First-principles data

formula & symmetry & method & result \\
\hline
Mg2NiRhGe2 & Ibam & DFT-r2SCAN & partial DOS of Ni 3d states at E$_F$ per eV and Ni atom 0.81; partial DOS of Rh 4d states at E$_F$ per eV and Rh atom 0.66; partial DOS of Ge 4s states at E$_F$ per eV and Ge atom 0.053; partial DOS of Ge 4p states at E$_F$ per eV and Ge atom 0.61 \\
AgZn2Ga3 & Fddd & DFT-r2SCAN & partial DOS of Ag 4d states at E$_F$ per eV and Ag atom 0.063; partial DOS of Zn 3d states at E$_F$ per eV and Zn atom 0.010; partial DOS of Ga 4s states at E$_F$ per eV and Ga atom 0.087; partial DOS of Ga 4p states at E$_F$ per eV and Ga atom 0.30 \\